Q: What does PBEsol on HSE06 geometries give for a Si dangling bond (backed by two C and one N) (charge 0; spin moment 1 μB; 0.7 Å into the 4H-SiC from the interface; nearest its centre are Si at 0.0 Å, N at 1.8 Å and C at 1.9 Å) in a stack of nitrided SiO2 film on a 4H-SiC(11-20) substrate (remark: atoms' shifts narrowly missed their lab check; one small model of the interface)?
A: The initial-state Si 2p binding energy shift due to the defect, for a single atom 0.0 Å from the defect centre is 0.18 eV, the initial-state N 1s binding energy shift due to the defect, for a single atom 1.8 Å from the defect centre is 0.06 eV, the defect-induced initial-state C 1s binding-energy shift averaged over 2 atoms 1.9 Å from the defect center is 0.11 eV, the defect-induced initial-state Si 2p binding-energy shift averaged over 2 atoms 3.0 Å from the defect center is 0.01 eV, the defect-induced initial-state Si 2p binding-energy shift averaged over 3 atoms 3.1 Å from the defect center is 0.01 eV and the defect-induced initial-state Si 2p binding-energy shift averaged over 3 atoms 3.2 Å from the defect center is 0.00 eV.

Q: What does PBEsol on HSE06 geometries give for a Si dangling bond (backed by three Si) (charge -1; 0.2 Å into the Si from the Si/SiO2 interface at the channel's lower face; nearest its centre are Si at 0.0 Å, Si at 2.4 Å and Si at 2.4 Å) in a stack of Si(001)/nitrided SiO2/HfO2 stack (remark: atoms' shifts narrowly missed their lab check; one small model of the interface)?
A: The initial-state Si 2p binding energy shift due to the defect, for a single atom 0.0 Å from the defect centre is -0.96 eV, the defect-induced initial-state Si 2p binding-energy shift averaged over 3 atoms 2.4 Å from the defect center is -0.44 eV, the mean defect-induced chemical shift of the oxygen 1s binding energy (initial state, 2 atoms, lower-valued of 2 environments at 3.3 Å from the defect centre) is -0.24 eV, the defect-induced initial-state O 1s binding-energy shift for one atom 3.3 Å from the defect center (higher-valued of 2 site types at that distance) is -0.20 eV, the initial-state Si 2p binding energy shift due to the defect, for a single atom 3.4 Å from the defect centre is -0.16 eV and the initial-state O 1s binding energy shift due to the defect, for a single atom 3.4 Å from the defect centre is -0.42 eV.